Simulation summary

Calculations on aluminum on the boron site next to silicon on the boron site in h-BN in P6₃/mmc (at the measured lattice, charge 0, spin 1/2, about C1 symmetry, nucleus: N with 2 B at 1.43 to 1.44 Å and 1 Si at 1.71 Å, 1.71 Å from the atom with the most spin) with HSE06 yield a ¹⁴N Fermi contact hyperfine constant of 18.4 MHz, a ¹⁴N anisotropic hyperfine constant b (A∥ = a + 2b) of 2.86 MHz, a C_Q(¹⁴N) of -1.01 MHz, a quadrupolar asymmetry parameter η_Q of 0.30, a spin density integrated over the atom's Voronoi cell of 0.054 electrons and a l = 0 projected spin population in the atom's PAW sphere of 0.006 electrons. Calculations on Mn on Ga's site next to interstitial N in wurtzite GaN in P63mc (charge -1, spin 2, about Cs symmetry, nucleus: N with 1 N at 1.41 Å, 2 Ga at 1.85 to 2.02 Å and 1 Mn at 1.92 Å, part of the defect, 1.92 Å from the atom with the most spin, mean of 2 alike) with HSE06 yield a ¹⁴N Fermi contact hyperfine constant of -1.09 MHz, a ¹⁴N anisotropic hyperfine constant b (A∥ = a + 2b) of -2.09 MHz, a C_Q(¹⁴N) of 3.61 MHz, a quadrupolar asymmetry parameter η_Q of 0.86, a spin density integrated over the atom's Voronoi cell of -0.115 electrons and a l = 0 projected spin population in the atom's PAW sphere of -0.004 electrons.